Computed values

TiNbO4 (space group P-42_1m, no. 113) by SevenNet-l3i5 (machine-learned potential) -> V/N 11.5 Å3/atom
CuAu-type NaBi, Ge-for-Bi substitution, 12.5% Ge by DFT (LDA) -> electronic density of states near the Fermi level (within about 0.4 eV) 0.357 states/eV per atom
PtFeCo3Ni3 (space group C2/m, no. 12) by PET-OMat-S (machine-learned potential) -> formation energy from the elements -0.04 eV atom⁻¹
SiGe (space group P-3m1), (11-20) surface, 9.9 Å film, hydrogen-capped by DFT-PBE -> conduction band minimum below the vacuum level 3.47 eV
B4AlSb5 (space group Cm, no. 8), neutral vacancy on the Sb sublattice (next to 3 B), 30-atom cell by DFT-PBE -> mean outward relaxation of the nearest neighbours around the defect -0.097 angstrom, largest displacement of a host atom 2.812 angstrom
SnGe (space group F-43m), (110) surface, 8.6 Å film, hydrogen-capped by PET-OMat-S (machine-learned potential) -> γ (relative to bulk and molecular H2) 0.341 J m-2
α-quartz SiO2, (0001) surface, 11.0 Å film by DFT-PBE -> ionization energy 8.36 eV [lab value: SiO2 (amorphous): ionisation energy 9.4 eV]
LiF (space group Fm-3m, no. 225), neutral vacancy on the F sublattice, 54-atom cell by DFT-PBE -> mean outward relaxation of the nearest neighbours around the defect 0.045 angstrom, largest displacement of a host atom 0.045 angstrom